W(110) with adsorbed SiH3OH / optB88-vdW//rev-vdW-DF2 (remark: the same calculation in rev-vdW-DF2 missed its lab check on binding energies; some starts fell apart, so it may be short-lived) / ΔG_ads (harmonic approximation, 200 °C, 10 Pa) -1.35 eV / ΔG_ads (harmonic approximation, 300 °C, 10 Pa) -1.08 eV / ΔG_ads (harmonic approximation, 400 °C, 10 Pa) -0.82 eV
the reaction iPr-amd* → CH3CH(CH3)NC(CH2)NCH(CH3)CH3* + H* on Si-terminated CoSi2(111), iPr-amd: N,N'-diisopropylacetamidinate / harmonic transition-state theory on RPBE//rev-vdW-DF2 / log₁₀ of the forward rate constant kf (s⁻¹) at 200 °C 5.3 / log₁₀ of the forward rate constant kf (s⁻¹) at 300 °C 6.7 / log₁₀ of the forward rate constant kf (s⁻¹) at 400 °C 7.6 / lg(k_rev/s⁻¹) at 300 °C, site-normalised, unit coverages 8.2
amorphous gallium-zinc oxide (1:2 Ga:Zn), O atom (neighbours Ga at 1.86 Å (which has 4 O), Zn at 2.02 Å (4 O), Zn at 2.12 Å (4 O), Ga at 2.17 Å (4 O); 2.31 Å from the defect) at interstitial H (charge -1; as H on metal; nearest metals Ga at 1.6 Å, Zn at 1.8 Å, Zn at 2.8 Å, Ga at 2.9 Å and Ga at 2.9 Å) / HSE06 on r2SCAN geometries (remark: such values missed their lab check; a learned potential made the glass; usually not the lowest form at this charge) / ¹⁷O C_Q 1.43 MHz / asymmetry parameter of the nuclear quadrupole interaction 0.23
one P atom in Pd(100) (substitutional site, top surface layer) / rev-vdW-DF2 / signed vertical distance of P above the clean slab's top atoms -0.40 angstrom / P displacement from the ideal lattice site 0.40 angstrom / d_min(P–Pd) 2.45 angstrom / QTAIM charge of P 0.19 e / largest shift in a host atom's position 0.39 angstrom
clean (0001) surface of ruthenium, (benzene)(1,3-cyclohexadiene)ruthenium adsorbed, simulation cell cross-section 1.01 nm² / transition-state theory on r2SCAN+rVV10 (remark: crowded by its periodic images; the adsorbed molecule has a nearly broken bond) / kB T² d ln k_des/dT for molecular desorption at 250 °C 4.10 eV / log10 of the prefactor of molecular desorption in s⁻¹ at 250 °C 19.8 / log10 of the molecular desorption rate constant in s⁻¹ at 150 °C -29.0 / log10 of the molecular desorption rate constant in s⁻¹ at 250 °C -19.7 / log10 of the molecular desorption rate constant in s⁻¹ at 350 °C -13.3 / log10 of the molecular desorption rate constant in s⁻¹ at 450 °C -8.8
O vacancy with added N near the amorphous SiO2/amorphous InGaZnO4 interface (model 2), within non-crystalline InGaZnO4, 6.6 Å from interface no. 1 / HSE06 (remark: one site in one model; a nearby site is lower; a lower state of another sort isn't counted; a lower structure may be missing; includes a wider rearrangement of the stack; an unsure charge correction; not checked against measurements) / energy gain on capture of a free N atom (positive if bound), Fermi level at the a-InGaZnO4 valence band maximum 7.86 eV / dissociation energy for release of a free N atom, EF at midgap of a-InGaZnO4 5.24 eV
gaseous MoO(acac), name: (acetylacetonato)oxomolybdenum / B2GP-PLYP-D3(BJ)//ωB97X-D3(BJ) (remark: not checked against measurements; a ground state's spin is unsure) / vertical ionisation energy (VIE) 6.50 eV / adiabatic ionization potential 6.46 eV / EA_vert 0.55 eV / EA_adiab 0.82 eV
gaseous IrOI⁺, doublet, cation of: iodooxoiridium / PBE0-D3(BJ)//ωB97X-D3(BJ) (remark: a ground state's spin is unsure) / electronic energy difference E(quartet) − E(doublet) 0.09 eV